Computed values

1. BP in F-43m, Frank partial of vacancy type, Burgers vector 1/3⟨111⟩, line along ⟨110⟩, fault plane (111), core structure: 5/7 ring, with every atom fourfold, dipole array with cores 13 Å apart: r2SCAN (remark: not checked against measurements; the cell has little or no gap, so it may not be converged) shortest B-P bond length at the P core 1.85 angstrom, maximum B–P bond length at the P core 2.27 angstrom, minimum P-P bond length at the P core 2.14 angstrom, d_max(P–P) at the P core 2.34 angstrom